Calculated properties

At the RPBE level, a sulfur interstitial in Ni (nickel) (Fm3̄m) (FM, lowest-energy site, S coordinated by 6 Ni) shows a vibrational energy ħω of S in the fixed host (lowest of three modes) of 52 meV, a vibrational energy ħω of S in the fixed host (middle of three modes) of 52 meV and a vibrational energy ħω of S in the fixed host (highest of three modes) of 52 meV.
According to r2SCAN meta-GGA, a sulfur interstitial in TiSi₂ (titanium disilicide) (Fddd) (other low-energy position, S in place of a host Si pushed off-site, S neighbors Ti ×5 and Si ×7, S offset 0.06 Å from the nearest regular Si lattice site) has a vibrational energy ħω of S in the fixed host (lowest of three modes) of 28 meV, a vibrational energy ħω of S in the fixed host (middle of three modes) of 30 meV and a vibrational energy ħω of S in the fixed host (highest of three modes) of 36 meV.